{"formula": "monoclinic Ti2Ir2BiAs", "sg": "Pm", "case": "V(Bi) center, site 1a at 0.49 0 0.01", "xc": "HSE06", "transition level ε(-2/-3) measured from the VBM [eV]": 0.87, "transition level ε(-2/-3) measured down from the CBM [eV]": 0.37}
{"formula": "ScIr3B2", "sg": "P6/mmm", "case": "(11-21) surface, ending in half a plane of Ir over ScIr2B2", "xc": "r2SCAN", "γ_surf [J m⁻²]": 2.0}